DFT results

barium peroxide [Pnma], substitutional F impurity at the O site (site 2 of 2), 1 in 16; r²SCAN; ⟨dNN⟩ at the dopant site 2.551 Å; change in cell volume per atom 7.844 %
SnSi4C3Ge2 [Cm], Ga substituting for Si (site 4 of 4), 1 in 12; PBEsol (remark: doubtful); ⟨dNN⟩ at the dopant site 1.986 Å
RbKSe3 [P1], Sb substituting for Se (site 2 of 4), 1 in 18; PBEsol; ⟨dNN⟩ at the dopant site 2.564 Å; change in cell volume per atom 4.055 %
Zn2VAsO7 [Cm], substitutional Br impurity at the O site (site 3 of 5), 1 in 21; PBEsol; ⟨dNN⟩ at the dopant site 2.381 Å; change in cell volume per atom 4.417 %
WMoO6 [P4/n], substitutional N impurity at the O site (next to 1 Mo), 1 in 24; PBE; ⟨dNN⟩ at the dopant site 1.716 Å
RbNa2BO3 [Pmmn], substitutional H impurity at the O site (5-fold site), 16.7% H; r²SCAN; ⟨dNN⟩ at the dopant site 1.253 Å; change in cell volume per atom 34.32 %
potassium hexachloropalladate [Fm-3m], substitutional Se impurity at the Cl site, 1 in 24; PBE; ⟨dNN⟩ at the dopant site 2.501 Å; change in cell volume per atom -0.540 %
Cs3TaO8 [I-42m], substitutional Cl impurity at the O site (site 1 of 2), 1 in 16; r²SCAN; ⟨dNN⟩ at the dopant site 2.449 Å; change in cell volume per atom 10.05 %
Ga3PO7 [R3m], substitutional Cl impurity at the O site (1-fold site), 1 in 21; PBEsol; ⟨dNN⟩ at the dopant site 2.059 Å; change in cell volume per atom 5.301 %
TaBGe2 [P3m1], substitutional Ga impurity at the Ge site (7-fold site), 1 in 18; r²SCAN (remark: doubtful); ⟨dNN⟩ at the dopant site 2.158 Å
disodium phosphate [P2_1], substitutional Cl impurity at the O site (site 4 of 4), 1 in 16; r²SCAN (remark: doubtful: a label or description may not fit the structure that was computed); ⟨dNN⟩ at the dopant site 2.571 Å
nitratine (NaNO3) [R-3c], Cl substituting for O, 16.7% Cl; PBEsol; ⟨dNN⟩ at the dopant site 2.542 Å; change in cell volume per atom 26.92 %